Computed values

Task: estimate the ωB97M(2)//PBE0-D3(BJ) result for the gas-phase reaction Cu(allyl) → Cu + allyl (remark: not checked against measurements).
Answer: bond dissociation enthalpy at 298 K 186.8 kJ/mol

Q: What does PBE0-D3(BJ) give for the gas-phase reaction AlMe3(NH2Me) → AlMe3 + MeNH2 (remark: this method missed its lab check)?
A: The bond dissociation enthalpy at 298 K is 110.7 kJ/mol and the reaction entropy at 298 K and 1 bar is 163 J/(mol K).

Task: estimate the CCSD(T)//PBE0-D3(BJ) result for the gas-phase reaction AlMe2(OiPr) → AlMe2 + OiPr (remark: not checked against measurements).
Answer: bond dissociation enthalpy at 298 K 501.3 kJ/mol

Q: What does CCSD(T)//PBE0-D3(BJ) give for the gas-phase reaction GeH3 → GeH2 + H?
A: The bond dissociation enthalpy at 298 K is 239.8 kJ/mol.

Q: What does CCSD(T)//PBE0-D3(BJ) give for the gas-phase reaction SiF4(C2H4) → SiF4 + C2H4 (remark: not checked against measurements; a ligand is only loosely held)?
A: The bond dissociation enthalpy at 298 K is 3.9 kJ/mol.

Q: What does CCSD(T)//PBE0-D3(BJ) give for the gas-phase reaction SiF4(NH2Me) → SiF4 + MeNH2 (remark: not checked against measurements)?
A: The bond dissociation enthalpy at 298 K is 43.7 kJ/mol.

Q: What does PBE0-D3(BJ) give for the gas-phase reaction Fe(hfac)2 → Fe(hfac) + hfac (hfac: hexafluoroacetylacetonato) (remark: not checked against measurements; a ground state's spin is unsure)?
A: The bond dissociation enthalpy at 298 K is 496.4 kJ/mol and the reaction entropy at 298 K and 1 bar is 225 J/(mol K).

Task: estimate the ωB97M(2)//PBE0-D3(BJ) result for the gas-phase reaction SiH2Me2 → SiH2Me + Me.
Answer: bond dissociation enthalpy at 298 K 383.0 kJ/mol

Q: What does PBE0-D3(BJ) give for the gas-phase reaction Si(iPr)4 → Si(iPr)3 + iPr?
A: The bond dissociation enthalpy at 298 K is 322.1 kJ/mol and the reaction entropy at 298 K and 1 bar is 228 J/(mol K).

Q: What does PBE0-D3(BJ) give for the gas-phase reaction SnH2Cl2 → SnHCl2 + H?
A: The bond dissociation enthalpy at 298 K is 287.2 kJ/mol and the reaction entropy at 298 K and 1 bar is 123 J/(mol K).

Task: estimate the ωB97M(2)//PBE0-D3(BJ) result for the gas-phase reaction P(CF3)3 → P(CF3)2 + CF3.
Answer: bond dissociation enthalpy at 298 K 294.3 kJ/mol

Task: estimate the CCSD(T)//PBE0-D3(BJ) result for the gas-phase reaction CBr2 → CBr + Br.
Answer: bond dissociation enthalpy at 298 K 258.2 kJ/mol